Compound & Space group & System & Functional & ⟨d(C–Al)⟩ over 2 Al neighbors of the defect C [Å] & net integrated spin magnetization [μB] \\
\hline
wurtzite AlN & P63mc & C on N's site next to a vacancy of N, charge +3, Cs symmetry & DFT (r2SCAN) & 1.910 & 1 \\